When triclinic Cd8S2Te5Se (space group P1) is calculated with SevenNet-l3i5 (machine-learned potential), the formation energy is -0.52 eV per atom. We ran DFT (r2SCAN) on monoclinic Ba2InSi3 (space group Cm) (in the unit cell of Ba2InGa3) and found that its N(E) within ~0.2 eV of EF is 0.486 states/eV per atom. When trigonal CdHg4Zn3S8 (space group P3m1) is calculated with PET-OMat-S (machine-learned potential), the softest optical mode frequency at q = 0 (negative if unstable) is 17.98 1/cm, the isotropic average of the lattice thermal conductivity tensor at 300 K is 1.083 W m⁻¹ K⁻¹, the κL perpendicular to c at 300 K is 1.180 W m⁻¹ K⁻¹, the lattice thermal conductivity in the c direction at 300 K is 0.890 W m⁻¹ K⁻¹ and the mean phonon thermal conductivity κph at 300 K, excluding phonon-isotope scattering is 1.092 W m⁻¹ K⁻¹. We ran WC on MnRhPtGa (space group F-43m) and found that its N(E) within ~0.2 eV of EF is 0.554 states/eV per atom, its mean Fermi speed is 4.222 10⁵ m/s, its spin polarisation near the Fermi level is -16.33 % and its largest atomic spin magnetic moment is 3.698 μB. When monoclinic MgBiS2I (space group C2/m) is calculated with DFT (r2SCAN), the static refractive index n(0) averaged over directions is 2.637. We ran mBEEF on monoclinic MgBe2ZnSe2S2 (space group P2) (remark: doubtful: the cell isn't fully relaxed) and found that its computed energy gap is 3.51 eV. We ran DFT-PBEsol on tetragonal Mg3Pt2Au (space group P4/mmm) and found that its computed energy gap is 0.00 eV. When monoclinic strontium gallate (space group P2_1) is calculated with r2SCAN+D3(BJ) (remark: without LO-TO splitting), the top zone-centre optical mode is 798 1/cm. When orthorhombic cesium lead bromide (ε_[010] = +1.6%, uniaxial) is calculated with PET-MAD-S 1.6 (machine-learned potential), the E(ε) − E(0) is 0.581 meV/atom and the uniaxial stress σ (positive in tension) is 0.304 GPa. We ran PET-MAD-S 1.6+D3(BJ) (machine-learned potential) on Cd3ZnSTe3 (space group P3m1) and found that its atomic volume is 30.3 Å^3/atom. When cubic barium aluminum niobate (space group Fm-3m) is calculated with DFT-PBEsol, the ν_VRH is 0.250, the polycrystalline longitudinal sound velocity is 6.913 km s⁻¹, the vt (polycrystal) is 3.990 km s⁻¹ and the θD from elastic constants is 568.4 K. We ran hybrid DFT (HSE06) on tetragonal ZnLi3 (space group I4/mmm) and found that its N(E) within ~0.2 eV of EF is 0.331 states/eV per atom and its mean Fermi speed is 9.824 10⁵ m/s.